Simulation summary

compound	symmetry	case	theory	remark	result
Sn2TiS4Se2	C2/m	-	r2SCAN+D3(BJ)	-	average nearest-neighbor distance at the 6-coordinate Ti site 2.539 angstrom
Mo2SSe3	P3m1	-	r2SCAN+D3(BJ)	-	lattice parameter a 3.268 angstrom; lattice parameter c 12.83 angstrom; volumetric mass density 6.452 g cm⁻³; nearest-neighbor distance averaged over all atoms 2.486 angstrom
monoclinic Cr3NiP4	Cm	-	PET-OMat-S (machine-learned potential)	-	V/N 12.4 Å3/atom
tetragonal MnPd3Co3Pt	P4mm	-	PET-OMat-S (machine-learned potential)	without LO-TO splitting	highest phonon wavenumber at q = 0 (without LO–TO splitting) 235 cm⁻¹
tetragonal YAlO2S	P4mm	-	GGA-PBEsol	-	conduction-band effective mass 0.44 mₑ
monoclinic BiAs2InSe2Te4	Pm	biaxial ε_∥ = +3%, (001) plane	sX-LDA	-	calculated energy band gap 0.32 eV
Cd2HgSe2Te	P3m1	-	MACE-MPA-0 (machine-learned potential)	without LO-TO splitting	highest phonon wavenumber at q = 0 (without LO–TO splitting) 168 cm⁻¹
NiAs-type BaO	-	-	GGA-PBEsol	-	V/N 20.1 Å3/atom